Calculated properties

ScInTe2 (space group R-3m)
functional: DFT (PBEsol)
Debye temperature (elastic): 218.8 K

CaScTeSe (space group R3m)
functional: DFT (PBEsol)
Debye temperature (elastic): 314.1 K

ordered Rb0.2Cs0.8F (space group C2/m)
functional: HSE06 hybrid DFT
Debye temperature (elastic): 172.9 K

Ir2Rh2Cu (space group Cm)
functional: PET-OMat-S (machine-learned potential)
Debye temperature (elastic): 388.0 K

CdMnSe2 (space group Pmm2)
functional: DFT (PBEsol)
remark: not the ground state
Debye temperature (elastic): 185.4 K

NaInS2 (space group R3m)
functional: DFT (PBEsol)
Debye temperature (elastic): 289.4 K

HfCuZn2 (space group F-43m)
functional: DFT (PBEsol)
Debye temperature (elastic): 271.5 K

KAlH2 (space group Cmcm)
functional: DFT (PBEsol)
Debye temperature (elastic): 345.4 K

BaSr2Al2MoO9 (space group P-3m1)
functional: PET-MAD-S 1.6+D3(BJ) (machine-learned potential)
Debye temperature (elastic): 612.0 K

BeOsSi (space group I4mm)
functional: N12
Debye temperature (elastic): 625.2 K

Al2S2Se (space group I41md)
functional: DFT (PBEsol)
Debye temperature (elastic): 306.1 K

TlPbTeCl (space group R3m)
functional: DFT (PBEsol)
Debye temperature (elastic): 125.1 K

W3Mo5 (space group C2)
functional: DFT (PBEsol)
Debye temperature (elastic): 426.4 K

Li6BiSb (space group P4/mmm), superlattice period 1 + 1
functional: DFT (PBEsol)
Debye temperature (elastic): 304.3 K

WB2 (space group Pmmn)
functional: r2SCAN meta-GGA
Debye temperature (elastic): 710.9 K

Zr2TaRu6Zn3 (space group Cmmm)
functional: DFT (PBEsol)
Debye temperature (elastic): 386.6 K

ordered Ba0.8Ca0.2Te (space group I4/mmm)
functional: DFT (PBEsol)
Debye temperature (elastic): 184.3 K

ZnNiP (space group F-43m)
functional: DFT (PBEsol)
Debye temperature (elastic): 349.3 K

In5As3S2O (space group Pmm2)
functional: DFT (PBEsol)
Debye temperature (elastic): 195.6 K

Ag2TlInI4 (space group P2/m)
functional: DFT (PBEsol)
Debye temperature (elastic): 113.7 K

Ba2AlTaO6 (space group P4/mmm)
functional: DFT (PBEsol)
Debye temperature (elastic): 549.4 K

ordered Cs0.2Na0.8H (space group C2/m)
functional: PET-MAD-S 1.6 (machine-learned potential)
Debye temperature (elastic): 307.4 K

MnRh2Sn (space group I4/mmm)
functional: SevenNet-0 (machine-learned potential)
Debye temperature (elastic): 223.5 K

Ga3In2As4Sb (space group Imm2)
functional: DFT (PBEsol)
Debye temperature (elastic): 267.3 K

LiTlGeF6 (space group P312)
functional: DFT (PBEsol)
Debye temperature (elastic): 217.1 K

Cs3Ag3P2 (space group R-3m)
functional: DFT (PBEsol)
Debye temperature (elastic): 134.2 K

MgRh2Al (space group P4/mmm)
functional: HSE06 hybrid DFT
Debye temperature (elastic): 486.9 K

Cs2TeO4 (space group I4/mmm)
functional: DFT (PBEsol)
Debye temperature (elastic): 275.8 K

CsInI2 (space group R-3m)
functional: DFT (PBEsol)
Debye temperature (elastic): 101.4 K

TaNbWMo (space group P4mm)
functional: DFT (PBEsol)
Debye temperature (elastic): 326.1 K

ordered Mg0.5Cd0.5O (space group I-42d)
functional: r2SCAN meta-GGA
Debye temperature (elastic): 352.6 K

Lu3ScB8 (space group P6/mmm)
functional: HISS
Debye temperature (elastic): 724.4 K